## fourth transition state in the aqueous cleavage of the Mo-O bond of MoO2(OH)-OMoO2OH (a cluster model of MoO3) by two HF, 3 further explicit waters, etchant at 1 mol/L, its parts already together, a path on which the metal first binds the new group; at this point: Mo-O breaks
B3LYP-D4/C-PCM results
Mo–O_LG distance (LG: leaving group): 3.122 angstrom
imaginary frequency magnitude: 85 cm-1

## gaseous MoO2⁺, doublet, cation of: molybdenum dioxide
ωB97X-D3(BJ) results
Mo–O distance (center to ligand): 1.641 angstrom
O-Mo-O bond angle: 107 deg

## transition state of the gas-phase oxygen transfer MoO2Br2 + CO → MoOBr2 + CO2, along the triplet reaction path
ωB97X-D3(BJ) results
breaking molybdenum–oxygen bond distance: 1.93 angstrom
Mayer bond order of the scissile molybdenum–oxygen bond: 0.84
forming C–O bond length: 1.86 angstrom
MBO of the forming C–O bond: 0.32

## gaseous MoO2Cl2⁻, doublet, anion of: dichlorodioxomolybdenum
ωB97X-D3(BJ) results
Mo–O distance (center to ligand): 1.700 angstrom
Mo–Cl distance (center to ligand): 2.354 angstrom
Cl-Mo-Cl bond angle: 95 deg
Cl–Mo–O valence angle: 111 deg
O-Mo-O bond angle: 117 deg

## first intermediate in the aqueous cleavage of the Mo-O bond of MoO2(OH)-OMoO2OH (a cluster model of MoO3) by HO2⁻ (keeping its O-O bond), 3 further explicit waters, etchant at 1 mol/L, a path on which the metal first binds the new group; at this point: with the bond whole and a new group other than water on the metal
B3LYP-D4/C-PCM results
Mo–O_LG distance (LG: leaving group): 1.913 angstrom

## gaseous MoOCl4, name: tetrachlorooxomolybdenum
ωB97X-D3(BJ) results
Mo–O interatomic distance: 1.627 angstrom
Mo–Cl distance (center to ligand): 2.270 angstrom
smallest ∠(Cl–Mo–Cl): 86 deg
maximum Cl-Mo-Cl angle: 151 deg
Cl–Mo–O valence angle: 104 deg

## gaseous MoOF2⁻, doublet, anion of: difluorooxomolybdenum
ωB97X-D3(BJ) results
Mo–O interatomic distance: 1.679 angstrom
Mo–F distance (center to ligand): 1.932 angstrom
F-Mo-F bond angle: 115 deg
F–Mo–O valence angle: 123 deg

## gaseous MoO(NH2)2, name: diamidooxomolybdenum
ωB97X-D3(BJ) results
remark: a ground state's spin is unsure
Mo–O interatomic distance: 1.651 angstrom
Mo–N distance (center to ligand): 1.927 angstrom
N-Mo-N bond angle: 126 deg
N–Mo–O valence angle: 117 deg